Calculated properties

CaBi2Al2O7 [R32] was studied in r2SCAN, where its energy above hull equals 79 meV/atom, its cohesive energy equals 5.22 eV/atom, its density equals 5.54 g/cm³ and its formation energy with spin-orbit coupling equals -2.344 eV/atom.

YPd3Cu8 [P3m1] was studied in r2SCAN, where its computed band gap equals 0.00 eV.

Rb8O3Cl2 [C2/m] was studied in r2SCAN+rVV10, where its electrons per atom (filled shells, Rb 4p) equals 6.0, its band centre from the valence band top (filled shells, Rb 4p) equals -11.10 eV, its electrons per atom (filled shells, O 2p) equals 5.4, its band centre from the valence band top (filled shells, O 2p) equals -0.27 eV, its electrons per atom (filled shells, Cl 3p) equals 5.8 and its band centre from the valence band top (filled shells, Cl 3p) equals -3.97 eV.

LiGeF3 [R-3] was studied in HSE06, where its computed least direct gap equals 5.53 eV and its computed band gap with spin-orbit coupling equals 4.49 eV.

SrAg2SnBr6 [R-3] was studied in r2SCAN+rVV10, where its electron density of states mass equals 1.4 m_e, its effective density of conduction states at 300 K equals 3.9e+19 per cm³, its distance to the next conduction band equals 0.34 eV, its hole mass equals 2.7 m_e, its hole density of states mass equals 7.7 m_e and its effective density of valence states at 300 K equals 5.4e+20 per cm³.

Within r2SCAN, Na4Hf2Ge3O12 [R-3c] is found to have an energy above hull of 9 meV/atom, a cohesive energy of 5.45 eV/atom, a density of 4.96 g/cm³ and a formation energy with spin-orbit coupling of -2.463 eV/atom.

Within r2SCAN, Sc2W4Ga3C3 [C2/c] is found to have a volume of 14.0 Å³ per atom.

Within r2SCAN, MoRh2Pt [Ama2] is found to have an energy of formation of -0.26 eV per atom.

Within r2SCAN, K6MgH8 [Fm-3m] is found to have a computed band gap of 2.72 eV.

Ba2AgAu3Ga4 [P-4m2] was studied in r2SCAN, where its states at the Fermi level per eV per atom of its element (Ba 5d) equals 0.69, its states at the Fermi level per eV per atom of its element (Ag 4d) equals 0.078, its states at the Fermi level per eV per atom of its element (Au 5d) equals 0.10, its states at the Fermi level per eV per atom of its element (Ga 4s) equals 0.050 and its states at the Fermi level per eV per atom of its element (Ga 4p) equals 0.78.

NpHICl [R3m] was studied in r2SCAN+rVV10, where its electrons per atom (filled shells, Np 6d) equals 1.9, its electrons per atom (filled shells, Np 5f) equals 4.2, its band centre from the valence band top (filled shells, Np 5f) equals -0.14 eV, its electrons per atom (filled shells, H 1s) equals 1.1, its band centre from the valence band top (filled shells, H 1s) equals -3.35 eV and its electrons per atom (filled shells, I 5p) equals 5.1.

Y3MgNi [P21/m] was studied in r2SCAN, where its states at the Fermi level per eV per atom of its element (Y 4d) equals 0.79 and its states at the Fermi level per eV per atom of its element (Ni 3d) equals 0.31.

YBi2SbO8 [Cmmm] was studied in r2SCAN, where its reflectance (450 nm) equals 18 %, its reflectance (550 nm) equals 17 %, its reflectance (633 nm) equals 13 % and its reflectance (650 nm) equals 12 %.

Sr2Mo2N5 [Pmm2] was studied in r2SCAN (remark: metallic, and in good metals electrons carry most of the heat), where its bulk over shear modulus equals 2.11, its longitudinal sound speed equals 5.47 km/s, its transverse sound speed equals 2.95 km/s, its mean sound speed equals 3.29 km/s, its Debye temperature equals 394 K and its minimum lattice thermal conductivity equals 1.0 W/(m K).

Within r2SCAN, Hf2TaPd [P4/mmm] is found to have an electrons per atom (filled shells, Hf 5d) of 3.0, a band centre from the Fermi level (filled shells, Hf 5d) of -2.13 eV, an electrons per atom (filled shells, Ta 5d) of 4.0, a band centre from the Fermi level (filled shells, Ta 5d) of -1.75 eV, an electrons per atom (filled shells, Pd 4d) of 9.2 and a band centre from the Fermi level (filled shells, Pd 4d) of -3.97 eV.

Within r2SCAN, Th(SeO3)(SeO4) [P21/c] is found to have a nearest neighbours (Se–O) of 1.63 Å and a nearest neighbours (Th–O) of 2.35 Å.

ThCmO4 [I41/amd] was studied in r2SCAN shifted to the HSE06 gap, where its refractive index at 589 nm (across c) equals 2.62 and its refractive index at 589 nm (along c) equals 2.37.

Within r2SCAN, TiPd8Al2 [C2/m] is found to have a plasma frequency of 3.48 eV, a rms Fermi velocity of 3.70 ×10⁵ m/s, a resistivity times mean free path of 16.8 ×10⁻¹⁶ Ω m², a lowest plasma frequency of 3.08 eV, a highest plasma frequency of 3.81 eV and a resistivity times mean free path along best axis of 15.1 ×10⁻¹⁶ Ω m².

LaPtCu2Ga2 [Cmmm] was studied in r2SCAN, where its volume equals 17.2 Å³ per atom.

La3RuTl [P63/m] was studied in r2SCAN, where its resistivity times mean free path along worst axis equals 58.0 ×10⁻¹⁶ Ω m².

Within r2SCAN+rVV10, C12H24MgO2 [P-1] is found to have an electron density of states mass of 4.1 m_e, an effective density of conduction states at 300 K of 2.1e+20 per cm³, a distance to the next conduction band of 0.00 eV, a hole mass of 21 m_e, a hole density of states mass of 11 m_e and an effective density of valence states at 300 K of 9.6e+20 per cm³.

Rh3Cu2Sb [P-3m1] was studied in r2SCAN, where its resistivity times mean free path along worst axis equals 14.5 ×10⁻¹⁶ Ω m².

Within r2SCAN, CaLa2MgRu [P4/mmm] is found to have an absorption of a small sphere in water (400 to 700 nm) of 28 μm²/μm³ and an absorption of a small sphere in water (700 to 1350 nm) of 5.6 μm²/μm³.

Within r2SCAN, Sc2PdGa2 [P4/mbm] is found to have a states at the Fermi level of 0.58 per eV per atom.